First-principles data

- YAu2Ga2 (I4/mmm), Zn substituting for Ga, 1 in 10: DFT-r2SCAN density of states within about 0.4 eV of the Fermi level 0.443 states/eV per atom